Calculated properties

formula  case  functional  remark  result
vacuum-separated ZrO$_2$ (-111) slab containing 6 cation layers and constructed from the monoclinic structure (space group P21/c)  2 Zr replaced by Nd in the middle of the film, with 1 O vacancy, per 44 Å² cell, no adsorbates  r2SCAN+rVV10  not checked against measurements  average bond-vector change from doping in the 1-from-surface cation layer, both-face mean 0.10 angstrom; average bond-vector change from doping in the 2-from-surface cation layer, both-face mean 0.14 angstrom; average bond-vector change from doping in the 3-from-surface cation layer, both-face mean 0.46 angstrom
a free-standing (101) film of 6 cation layers cut from anatase (I41/amd) TiO2  2×1 cell, bare, doped with 2 Y for Ti and 1 O vacancy per 39 Å² cell, dopants in the second cation layer  r2SCAN+rVV10  not checked against measurements  mean doping-induced bond-vector change in cation layer 1 from the dopant-side face 0.42 angstrom; mean doping-induced bond-vector change in cation layer 2 from the dopant-side face 0.78 angstrom; mean doping-induced bond-vector change in cation layer 3 from the dopant-side face 0.27 angstrom; mean doping-induced bond-vector change in cation layer 4 from the dopant-side face 0.07 angstrom; mean doping-induced bond-vector change in cation layer 5 from the dopant-side face 0.03 angstrom; mean doping-induced bond-vector change in cation layer 6 from the dopant-side face 0.01 angstrom
unsupported (100) nanosheet comprising 6 cationic layers of orthorhombic Pca21-ZrO$_2$  polar axis c, unpassivated 1×2 cell, 1 Ti replacing Zr in a 51 Å² cell, dopants at mid-thickness  r2SCAN+rVV10  not checked against measurements; includes the doped film's leaving its phase  average bond-vector change from doping in the 1-from-surface cation layer, both-face mean 0.26 angstrom; average bond-vector change from doping in the 2-from-surface cation layer, both-face mean 0.39 angstrom; average bond-vector change from doping in the 3-from-surface cation layer, both-face mean 0.44 angstrom